Calculated properties

monoclinic Ge3Sn2SiN8 in Pm, #6 | AM05 (remark: doubtful: it includes the strain energy of another functional's geometry) | energy of mixing from Ge3Si3N8 and Ge3Sn3N8 in the P-6 structure 51.87 meV/atom
monoclinic Ge3SnSi2N8 in Pm, #6 | optB86b-vdW (remark: doubtful: it includes the strain energy of another functional's geometry) | energy of mixing from Ge3Si3N8 and Ge3Sn3N8 in the P-6 structure 58.79 meV/atom